At the r2SCAN+D3(BJ) level, a sheet of 2H-SnS2 (P-3m1) (2 layers) shows a CBM depth below vacuum of 5.1 eV. In experiments on SnS2 (P-3m1), the electron affinity is 4.24 eV.